Simulation summary

Q: What does GGA-PBEsol give for ordered ZrSn0.5Ge0.5SiN4 (space group No. 6)?
A: The average distance from Sn to its 4 nearest neighbors is 2.030 Å and the average distance from Zr to its 4 nearest neighbors is 2.041 Å.